Simulation summary

Ga2Te2Se (Imm2) was studied in r2SCAN+rVV10 shifted to the HSE06 gap, where its calculated absorption threshold measured from the band-gap energy equals 0.15 eV, its lowest photon energy with direct absorption coefficient α<sub>dir</sub> ≥ 10 μm⁻¹ equals 2.66 eV, its direct-transition absorption coefficient α(589 nm) equals 1.4 per μm and its maximum theoretical PV efficiency for a 0.5-micrometer-thick absorber (direct absorption only) equals 19.3 %.
Within r2SCAN+U shifted to the HSE06 gap, PbMo(BO<sub>3</sub>)<sub>2</sub> (R-3) is found to have a calculated absorption threshold measured from the band-gap energy of 0.32 eV, a lowest photon energy with direct absorption coefficient α<sub>dir</sub> ≥ 10 μm⁻¹ of 4.16 eV, a direct-transition absorption coefficient α(589 nm) of 6.4 per μm and a maximum theoretical PV efficiency for a 0.5-micrometer-thick absorber (direct absorption only) of 16.7 %.
NaCl2F8 (C2/c) was studied in r2SCAN shifted to the HSE06 gap, where its calculated absorption threshold measured from the band-gap energy equals 0.06 eV, its lowest photon energy with direct absorption coefficient α<sub>dir</sub> ≥ 10 μm⁻¹ equals 1.35 eV, its direct-transition absorption coefficient α(589 nm) equals 0.42 per μm and its maximum theoretical PV efficiency for a 0.5-micrometer-thick absorber (direct absorption only) equals 19.2 %.
Tl<sub>2</sub>PuBr<sub>2</sub>Cl<sub>4</sub> (C2/m) was studied in r2SCAN+rVV10 shifted to the HSE06 gap, where its calculated absorption threshold measured from the band-gap energy equals 0.10 eV, its lowest photon energy with direct absorption coefficient α<sub>dir</sub> ≥ 10 μm⁻¹ equals 4.24 eV, its direct-transition absorption coefficient α(589 nm) equals 0.00 per μm and its maximum theoretical PV efficiency for a 0.5-micrometer-thick absorber (direct absorption only) equals 12.3 %.
Within r2SCAN+rVV10 shifted to the HSE06 gap, Ba<sub>5</sub>Sn<sub>2</sub>Te<sub>2</sub> (Cmce) is found to have a calculated absorption threshold measured from the band-gap energy of 0.02 eV, a lowest photon energy with direct absorption coefficient α<sub>dir</sub> ≥ 10 μm⁻¹ of 1.33 eV, a direct-transition absorption coefficient α(589 nm) of 35 per μm and a maximum theoretical PV efficiency for a 0.5-micrometer-thick absorber (direct absorption only) of 25.8 %.
Within r2SCAN+rVV10 shifted to the HSE06 gap, Tl<sub>2</sub>LaCeSe<sub>4</sub> (P2/m) is found to have a calculated absorption threshold measured from the band-gap energy of 1.59 eV, a lowest photon energy with direct absorption coefficient α<sub>dir</sub> ≥ 10 μm⁻¹ of 4.24 eV, a direct-transition absorption coefficient α(589 nm) of 0.00 per μm and a maximum theoretical PV efficiency for a 0.5-micrometer-thick absorber (direct absorption only) of 6.0 %.
AuRu(SO<sub>4</sub>)<sub>2</sub> (P-1) was studied in r2SCAN shifted to the HSE06 gap, where its calculated absorption threshold measured from the band-gap energy equals 0.36 eV, its lowest photon energy with direct absorption coefficient α<sub>dir</sub> ≥ 10 μm⁻¹ equals 3.19 eV, its direct-transition absorption coefficient α(589 nm) equals 0.00 per μm and its maximum theoretical PV efficiency for a 0.5-micrometer-thick absorber (direct absorption only) equals 6.9 %.
Sr<sub>2</sub>RhH<sub>5</sub> (I4mm) was studied in r2SCAN shifted to the HSE06 gap, where its calculated absorption threshold measured from the band-gap energy equals 0.17 eV, its lowest photon energy with direct absorption coefficient α<sub>dir</sub> ≥ 10 μm⁻¹ equals 1.42 eV, its direct-transition absorption coefficient α(589 nm) equals 13 per μm and its maximum theoretical PV efficiency for a 0.5-micrometer-thick absorber (direct absorption only) equals 27.2 %.
Cs<sub>2</sub>LaTa<sub>6</sub>O<sub>3</sub>Br<sub>15</sub> (P-31c) was studied in r2SCAN+rVV10 shifted to the HSE06 gap, where its calculated absorption threshold measured from the band-gap energy equals 0.07 eV, its lowest photon energy with direct absorption coefficient α<sub>dir</sub> ≥ 10 μm⁻¹ equals 3.43 eV, its direct-transition absorption coefficient α(589 nm) equals 0.00 per μm and its maximum theoretical PV efficiency for a 0.5-micrometer-thick absorber (direct absorption only) equals 16.4 %.
Ba3MnPu2O9 (P-3m1) was studied in r2SCAN+U shifted to the HSE06 gap, where its calculated absorption threshold measured from the band-gap energy equals 0.12 eV, its lowest photon energy with direct absorption coefficient α<sub>dir</sub> ≥ 10 μm⁻¹ equals 2.25 eV, its direct-transition absorption coefficient α(589 nm) equals 0.55 per μm and its maximum theoretical PV efficiency for a 0.5-micrometer-thick absorber (direct absorption only) equals 19.5 %.
C<sub>22</sub>H<sub>36</sub>N<sub>6</sub>NiO<sub>2</sub>S<sub>4</sub> (P-1) was studied in r2SCAN+rVV10 shifted to the HSE06 gap, where its calculated absorption threshold measured from the band-gap energy equals 0.05 eV, its lowest photon energy with direct absorption coefficient α<sub>dir</sub> ≥ 10 μm⁻¹ equals 2.27 eV and its direct-transition absorption coefficient α(589 nm) equals 0.00 per μm.
VPS4 (C2/m) was studied in r2SCAN+rVV10 shifted to the HSE06 gap, where its calculated absorption threshold measured from the band-gap energy equals 0.06 eV, its lowest photon energy with direct absorption coefficient α<sub>dir</sub> ≥ 10 μm⁻¹ equals 1.99 eV, its direct-transition absorption coefficient α(589 nm) equals 11 per μm and its maximum theoretical PV efficiency for a 0.5-micrometer-thick absorber (direct absorption only) equals 21.2 %.
Within r2SCAN+rVV10 shifted to the HSE06 gap, YInSeS (R3m) is found to have a calculated absorption threshold measured from the band-gap energy of 1.20 eV, a lowest photon energy with direct absorption coefficient α<sub>dir</sub> ≥ 10 μm⁻¹ of 2.64 eV, a direct-transition absorption coefficient α(589 nm) of 0.00 per μm and a maximum theoretical PV efficiency for a 0.5-micrometer-thick absorber (direct absorption only) of 4.7 %.
Within r2SCAN shifted to the HSE06 gap, Rb<sub>2</sub>TlInO<sub>4</sub> (P2/m) is found to have a calculated absorption threshold measured from the band-gap energy of 0.56 eV, a lowest photon energy with direct absorption coefficient α<sub>dir</sub> ≥ 10 μm⁻¹ of 3.74 eV, a direct-transition absorption coefficient α(589 nm) of 0.00 per μm and a maximum theoretical PV efficiency for a 0.5-micrometer-thick absorber (direct absorption only) of 4.1 %.
Within r2SCAN shifted to the HSE06 gap, Bi2AuNpO8 (P-1) is found to have a calculated absorption threshold measured from the band-gap energy of 0.35 eV, a lowest photon energy with direct absorption coefficient α<sub>dir</sub> ≥ 10 μm⁻¹ of 3.33 eV, a direct-transition absorption coefficient α(589 nm) of 0.00 per μm and a maximum theoretical PV efficiency for a 0.5-micrometer-thick absorber (direct absorption only) of 9.4 %.
Within r2SCAN+rVV10 shifted to the HSE06 gap, tetragonal Rb2RuCl5F (I4mm) is found to have a calculated absorption threshold measured from the band-gap energy of 1.23 eV, a lowest photon energy with direct absorption coefficient α<sub>dir</sub> ≥ 10 μm⁻¹ of 3.31 eV, a direct-transition absorption coefficient α(589 nm) of 0.014 per μm and a maximum theoretical PV efficiency for a 0.5-micrometer-thick absorber (direct absorption only) of 2.3 %.
Within r2SCAN+U shifted to the HSE06 gap, PbCrNbO6 (P-31c) is found to have a calculated absorption threshold measured from the band-gap energy of 0.14 eV, a lowest photon energy with direct absorption coefficient α<sub>dir</sub> ≥ 10 μm⁻¹ of 2.42 eV, a direct-transition absorption coefficient α(589 nm) of 0.40 per μm and a maximum theoretical PV efficiency for a 0.5-micrometer-thick absorber (direct absorption only) of 18.5 %.
Within r2SCAN+rVV10 shifted to the HSE06 gap, Ag<sub>2</sub>HgSiTe<sub>2</sub>Se<sub>2</sub> (Fmm2) is found to have a calculated absorption threshold measured from the band-gap energy of 0.32 eV, a lowest photon energy with direct absorption coefficient α<sub>dir</sub> ≥ 10 μm⁻¹ of 1.88 eV, a direct-transition absorption coefficient α(589 nm) of 14 per μm and a maximum theoretical PV efficiency for a 0.5-micrometer-thick absorber (direct absorption only) of 16.7 %.
Cs<sub>2</sub>MgPu<sub>2</sub>S<sub>6</sub> (C2/m) was studied in r2SCAN+rVV10 shifted to the HSE06 gap, where its calculated absorption threshold measured from the band-gap energy equals 0.19 eV, its lowest photon energy with direct absorption coefficient α<sub>dir</sub> ≥ 10 μm⁻¹ equals 2.06 eV and its maximum theoretical PV efficiency for a 0.5-micrometer-thick absorber (direct absorption only) equals 21.5 %.
Within r2SCAN shifted to the HSE06 gap, Rb<sub>2</sub>Tl<sub>3</sub>NpO<sub>6</sub> (C2/m) is found to have a calculated absorption threshold measured from the band-gap energy of 0.93 eV, a lowest photon energy with direct absorption coefficient α<sub>dir</sub> ≥ 10 μm⁻¹ of 4.10 eV, a direct-transition absorption coefficient α(589 nm) of 0.00 per μm and a maximum theoretical PV efficiency for a 0.5-micrometer-thick absorber (direct absorption only) of 3.6 %.
Rb<sub>2</sub>HoBiSe<sub>4</sub> (P2/m) was studied in r2SCAN+rVV10 shifted to the HSE06 gap (remark: 4f levels left out), where its calculated absorption threshold measured from the band-gap energy equals 0.31 eV, its lowest photon energy with direct absorption coefficient α<sub>dir</sub> ≥ 10 μm⁻¹ equals 3.19 eV, its direct-transition absorption coefficient α(589 nm) equals 0.00 per μm and its maximum theoretical PV efficiency for a 0.5-micrometer-thick absorber (direct absorption only) equals 7.9 %.
TlIrBr<sub>6</sub> (C2/m) was studied in r2SCAN+rVV10 shifted to the HSE06 gap, where its calculated absorption threshold measured from the band-gap energy equals 0.20 eV, its lowest photon energy with direct absorption coefficient α<sub>dir</sub> ≥ 10 μm⁻¹ equals 1.87 eV, its direct-transition absorption coefficient α(589 nm) equals 10 per μm and its maximum theoretical PV efficiency for a 0.5-micrometer-thick absorber (direct absorption only) equals 24.4 %.
Within r2SCAN+U shifted to the HSE06 gap, ZnNiGaO<sub>4</sub> (C2/c) is found to have a calculated absorption threshold measured from the band-gap energy of 0.31 eV, a lowest photon energy with direct absorption coefficient α<sub>dir</sub> ≥ 10 μm⁻¹ of 2.35 eV, a direct-transition absorption coefficient α(589 nm) of 0.00 per μm and a maximum theoretical PV efficiency for a 0.5-micrometer-thick absorber (direct absorption only) of 15.1 %.
Within r2SCAN+rVV10 shifted to the HSE06 gap, Rb3Ce2ScTe6 (C2/m) is found to have a calculated absorption threshold measured from the band-gap energy of 0.58 eV, a lowest photon energy with direct absorption coefficient α<sub>dir</sub> ≥ 10 μm⁻¹ of 3.85 eV, a direct-transition absorption coefficient α(589 nm) of 0.00 per μm and a maximum theoretical PV efficiency for a 0.5-micrometer-thick absorber (direct absorption only) of 3.8 %.